B2 KBr: calculated and measured properties

Bulk modulus: calculated: r²SCAN+rVV10 21.1 GPa; DFT (PBEsol) 18.49 GPa; DFT (r2SCAN) 18.99 GPa; PET-MAD-S 1.6 (machine-learned potential) 16.01 GPa | lab: 17 GPa (CsCl structure, high-pressure phase, equation-of-state fit extrapolated to zero pressure, high-pressure X-ray diffraction)